DFT results

harmonic transition-state theory on optB88-vdW//rev-vdW-DF2 predicts that the reaction Ru(EtCp)(dmpd)* → Ru(cyclo[C(CH2CH2)CHCHCHCH])(dmpd)* + H* on Ru(10-11) (dmpd: 2,4-dimethylpentadienyl) (remark: the same calculation in rev-vdW-DF2 missed its lab check on barriers; an adsorbate's ring lies on the surface, and has nearly left its metal) has a log10 of the reverse rate constant in s⁻¹ at 300 °C, per site at unit coverages of -23.7.

harmonic transition-state theory on RPBE//rev-vdW-DF2 gives SiBr₂* dissociation into SiBr* + Br* on ScSi(010) (Sc/Si termination, c < a < b setting) (remark: an adsorbate has partly split; no saddle was found on the path) a log10 of the reverse rate constant in s⁻¹ at 300 °C, per site at unit coverages of 1.4.